Calculated properties

gaseous AlHPh⁺, singlet, cation of: hydrido(phenyl)aluminium by ωB97X-D3(BJ) -> zero-point vibrational energy 2.669 eV
gaseous Sc(SH)3⁺, doublet, cation of: tris(sulfanyl)scandium by ωB97X-D3(BJ) -> zero-point vibrational energy 0.744 eV, lowest harmonic frequency 81 cm-1, highest harmonic frequency 2722 cm-1
gaseous BH2(iPr), name: isopropylborane by ωB97X-D3(BJ) -> zero-point vibrational energy 3.097 eV
gaseous Rh(CO)2(NO)⁻, doublet, anion of: dicarbonyl(nitrosyl)rhodium by ωB97X-D3(BJ) -> zero-point vibrational energy 0.598 eV, lowest harmonic frequency 38 cm-1, highest harmonic frequency 2044 cm-1
gaseous ReOF⁻, doublet, anion of: fluorooxorhenium by ωB97X-D3(BJ) -> zero-point vibrational energy 0.111 eV
gaseous FeF⁺, quintet, cation of: iron monofluoride by ωB97X-D3(BJ) -> zero-point vibrational energy 0.049 eV, harm. freq. 791 cm-1
gaseous In(PH3)⁻, triplet, anion of: (phosphine)indium by ωB97X-D3(BJ) -> zero-point vibrational energy 0.670 eV, lowest harmonic frequency 137 cm-1, highest harmonic frequency 2367 cm-1
gaseous InF2(NH2)⁺, doublet, cation of: amidodifluoroindium by ωB97X-D3(BJ) -> zero-point vibrational energy 0.748 eV, lowest harmonic frequency 88 cm-1, highest harmonic frequency 3532 cm-1
gaseous GaMe2(CH2tBu)⁻, doublet, anion of: dimethyl(neopentyl)gallium by ωB97X-D3(BJ) (remark: the ion is at best metastable) -> zero-point vibrational energy 5.954 eV
gaseous TaF4(NH2), name: amidotetrafluorotantalum by ωB97X-D3(BJ) -> zero-point vibrational energy 0.949 eV, lowest harmonic frequency 123 cm-1, highest harmonic frequency 3702 cm-1
gaseous CFCl2, name: dichlorofluoromethyl radical by ωB97X-D3(BJ) -> zero-point vibrational energy 0.243 eV
gaseous ReI4⁺, triplet, cation of: rhenium tetraiodide by ωB97X-D3(BJ) -> zero-point vibrational energy 0.082 eV, lowest harmonic frequency 54 cm-1, highest harmonic frequency 274 cm-1
gaseous Hf(OEt), name: ethoxohafnium by ωB97X-D3(BJ) -> zero-point vibrational energy 1.910 eV
gaseous C2HF5, name: pentafluoroethane by ωB97X-D3(BJ) -> zero-point vibrational energy 1.034 eV, lowest harmonic frequency 73 cm-1, highest harmonic frequency 3124 cm-1
gaseous NiI⁻, triplet, anion of: nickel monoiodide by ωB97X-D3(BJ) (remark: a ground state's spin is unsure) -> zero-point vibrational energy 0.011 eV, harm. freq. 179 cm-1
gaseous SnCl3(OEt)⁻, doublet, anion of: trichloro(ethoxo)tin by ωB97X-D3(BJ) -> zero-point vibrational energy 1.984 eV
gaseous SiCl(OEt)⁻, doublet, anion of: chloro(ethoxo)silicon by ωB97X-D3(BJ) -> zero-point vibrational energy 1.944 eV
gaseous Ga(CH2SiMe3)Cl2⁺, doublet, cation of: dichloro(trimethylsilylmethyl)gallium by ωB97X-D3(BJ) -> zero-point vibrational energy 3.801 eV
gaseous LuBr⁻, doublet, anion of: lutetium monobromide by ωB97X-D3(BJ) (remark: more diffuse functions might bind the anion more) -> zero-point vibrational energy 0.013 eV, harm. freq. 207 cm-1
gaseous CH2⁺, doublet, cation of: methylene by ωB97X-D3(BJ) -> zero-point vibrational energy 0.446 eV
gaseous WCl3Br2⁻, triplet, anion of: dibromotrichlorotungsten by ωB97X-D3(BJ) -> zero-point vibrational energy 0.146 eV, lowest harmonic frequency 65 cm-1, highest harmonic frequency 395 cm-1
gaseous CMe, name: methylcarbon by ωB97X-D3(BJ) -> zero-point vibrational energy 0.968 eV, lowest harmonic frequency 518 cm-1, highest harmonic frequency 3069 cm-1
gaseous AlCl(NH2), name: amidochloroaluminium by ωB97X-D3(BJ) -> zero-point vibrational energy 0.729 eV, lowest harmonic frequency 176 cm-1, highest harmonic frequency 3703 cm-1
gaseous CHCl=CHCl⁺, doublet, cation of: (Z)-1,2-dichloroethylene by ωB97X-D3(BJ) (remark: the ion is twisted about the double bond) -> zero-point vibrational energy 0.934 eV, lowest harmonic frequency 166 cm-1, highest harmonic frequency 3212 cm-1
gaseous TiCl2(OEt)⁺, singlet, cation of: dichloro(ethoxo)titanium by ωB97X-D3(BJ) -> zero-point vibrational energy 2.015 eV
gaseous Hf(SH)3⁻, singlet, rearranged, anion of: tris(sulfanyl)hafnium by ωB97X-D3(BJ) -> zero-point vibrational energy 0.672 eV, lowest harmonic frequency 84 cm-1, highest harmonic frequency 2744 cm-1
gaseous Ga(iPr)2⁺, singlet, cation of: diisopropylgallium by ωB97X-D3(BJ) -> zero-point vibrational energy 5.107 eV
gaseous LaBr3, name: lanthanum tribromide by ωB97X-D3(BJ) -> zero-point vibrational energy 0.051 eV
gaseous Nb(NtBu)(OH)3, name: (tert-butylimido)trihydroxoniobium by ωB97X-D3(BJ) -> zero-point vibrational energy 4.540 eV
gaseous SnMe(NH2), name: amido(methyl)tin by ωB97X-D3(BJ) -> zero-point vibrational energy 1.645 eV, lowest harmonic frequency 44 cm-1, highest harmonic frequency 3700 cm-1
gaseous S(OH)(OiPr), name: hydroxo(isopropoxo)sulfur by ωB97X-D3(BJ) -> zero-point vibrational energy 3.120 eV
gaseous PHF2⁺, doublet, cation of: difluorophosphine by ωB97X-D3(BJ) -> zero-point vibrational energy 0.404 eV